At the MACE-MPA-0 (machine-learned potential) level, SnC (P-6m2) shows a formation energy of 1.54 eV per atom.
At the PBEsol level, Ti3Nb2CN4 (R3m) (+2% uniaxial strain along [0001]) shows an average transverse strain of -0.576 %.
According to LDA, Pb2TiSnO6 (Pmm2, no. 25) (biaxially strained by -1.5% in the (001) plane) has a hole effective mass (harmonic mean over directions) of 0.505 m_e, an elastic strain energy of 2.822 meV per atom and an average of the two in-plane principal stresses (tension taken as positive) of -1.858 GPa.
At the PBEsol level, Ga2Al4NAs5 (P3m1, no. 156) shows an atomic volume of 20.9 Å³/atom.